RPBE predicts that OH adsorbed on bare WC(0001), ending in W (coverage 1.14 per nm², intact) (remark: at best metastable, as a reacted form is lower in r2SCAN+rVV10) has a shortest bond from adsorbate O to surface W of 2.20 Å.